Calculated properties

Formula, Symmetry, Case, Method, Remark, ¹⁸³W isotropic hyperfine coupling constant [MHz]
HfZrO4, Pc, "W on Hf's site next to a vacancy of Hf, polar orthorhombic phase, Hf and Zr in alternate (001) planes, charge -3, spin 1/2, about C1 symmetry, nucleus: W with 7 O at 1.82 to 2.32 Å, part of the defect and with the most spin", DFT-HSE06, "transition-metal guests' couplings missed their lab check; much of the isotropic part may be the PAW potential's error; the PAW potential made test molecules' isotropic parts too large; the orbital term is left out, and may be large; the isotropic part lacks core polarization; in a test radical the isotropic part was over 25% off the all-electron value", -179